First-principles data

Crystal	Symmetry	Case	Functional	Remark	Result	measured
skippenite (Bi2Se2Te)	R-3m, rhombohedral	nanosheet, 1 monolayer	r2SCAN+D3(BJ)	-	cleaving energy 0.32 J m-2	-
chalcopyrite copper indium selenide	I-42d, tetragonal	-	HSE06+D3(BJ)	doubtful: differences from other cells or methods may come from unequal k-meshes, smearings or other settings	calculated energy gap 0.67 eV	band gap = 1.04 eV (chalcopyrite, 300 K)
GeSi5 (11-20) surface	P3m1, trigonal	3.9 Å thick hydrogen-passivated film	PW91	-	electron affinity χ 2.98 eV	-
copper(II) oxide (CuO)	P4_2/mmc, tetragonal	-	GGA-PBE	-	enthalpy of formation -0.57 eV per atom	CuO (C2/c): formation enthalpy = -37 kcal/mol (298 K)
CsI	-	(110) film, about 10 Å thick, with Rb for the outermost Cs	HSE	-	valence band maximum below the vacuum level 5.66 eV	-
nickel monosilicide (NiSi)	-	(001)-oriented film, thickness: approx. 8 Å	revPBE	-	DOS within ~0.2 eV of E_F 0.526 states/eV per atom	-
NbWSi4	Cmmm, orthorhombic	-	GGA-PBE	-	DOS within ~0.2 eV of E_F 0.259 states/eV per atom	-
Hf3NbC4	R-3m, rhombohedral	neutral Nb-on-Hf antisite (NbHf) (site 1 of 2), 32 atoms per supercell	r²SCAN	-	DOS within ~0.4 eV of E_F 0.220 states/eV per atom	-
ordered AlAs0.75P0.25	P-43m, cubic	-	GFN1-xTB (tight binding)	-	polycrystalline longitudinal sound velocity 5.578 km s⁻¹; transverse wave speed c_T in a polycrystalline solid 2.947 km s⁻¹; Debye characteristic temperature from elastic data 352.5 K	-
Ge3Si3N8	Imm2	neutral N interstitial, 28-atom cell, from the pure elements	PET-OMat-S (machine-learned potential)	-	ΔE_f 4.40 eV	-
K2NaLiAu4S4	Imm2	-	GGA-PBE	-	maximum zone-centre vibrational frequency of the computational cell 344.0 cm⁻¹	-
TiVO4	Cmmm, orthorhombic	neutral Ti vacancy (Vac_Ti), 24 atoms per supercell	GGA-PBEsol	-	mean radial displacement of the defect's first coordination shell (positive outward) 0.173 Å; largest displacement magnitude among host-lattice atoms 0.231 Å	-